Computed values

Crystal, Space group, Method, Magnetic moment [μB/atom]
Na5(CN2)3, "Im-3m, #229", r2SCAN, 0.1
Ba2CeUAs4, "P2/m, #10", r²SCAN+rVV10, 0.0
Li5OsO5, "C2/m, #12", r2SCAN, 0.0
Ba3MnO5, "I4/mcm, #140", r²SCAN+U, 0.0